Calculated properties

PBEsol predicts that a (11-20) slab of trigonal molybdenum hemicarbide (Mo2C) [P-3m1] (7.7 Å thick film) has a work function of 4.10 eV. Experiment gives Mo2C (phase not stated) a work function of 4.74 eV.

PBE predicts that the (11-20) hexagonal PbCd surface [P-6m2] (6.8 Å thick film) has a work function of 3.64 eV.

r2SCAN predicts that the (001) orthorhombic Fe2MoB4 surface [Immm] (18.8 Å thick film) (remark: doubtful) has a work function of 4.37 eV.

LAK predicts that the (110) half-Heusler SnAuSc surface (16.1 Å thick film) has a work function of 4.09 eV.

r2SCAN gives the (010) orthorhombic WTaSi4 surface [Cmmm] (12.0 Å thick film) a work function of 4.29 eV.

PBEsol gives the (010) orthorhombic CaSrSi surface [Pnma] (4.9 Å thick film) a work function of 2.11 eV.

r2SCAN predicts that the (11-20) hexagonal ScBC surface [P6_3/mmc] (8.7 Å thick film) has a work function of 3.40 eV.

HSE06 predicts that an isolated sheet of rhombohedral GeBi2Te4 [R3m] (N = 2 layers) (remark: doubtful: the step to a band edge, which was taken from another method's bands, may not hold here) has a work function of 5.75 eV.